DFT results

barium zinc fluoride (I4$_{1}$/a, #88) (temperature: 300) was studied in Boltzmann equation in r²SCAN, where its mean width of the phonons, as a share of their frequency, at 300 K by the Boltzmann equation in r2SCAN equals 8.7 %.

Rb2ZnGeO4 (Pc) (temperature: 300) was studied in Boltzmann equation in r²SCAN, where its mean width of the phonons, as a share of their frequency, at 300 K by the Boltzmann equation in r2SCAN equals 16.1 %.

cesium rubidium hafnium chloride (CsRbHfCl$_{6}$) (P3m1, #156) (temperature: 300) was studied in Boltzmann equation in r²SCAN, where its mean width of the phonons, as a share of their frequency, at 300 K by the Boltzmann equation in r2SCAN equals 11.0 %.

RbGaO2 (Pna21) (temperature: 300) was studied in Boltzmann equation in r²SCAN, where its mean width of the phonons, as a share of their frequency, at 300 K by the Boltzmann equation in r2SCAN equals 8.6 %.